Computed values

Calculations on [CoF4]²⁻(aq) (tetrahedral, quartet) with ωB97M-V/SMD//B3LYP-D4 with no outer waters yield an orbital energy of the HOMO of -8.746 eV, an ε_LUMO (orbital may be diffuse) of 1.031 eV, a solvation free energy (continuum model) of -879.1 kJ mol⁻¹ and a dipole moment (origin at the center of mass) of 0.02 D.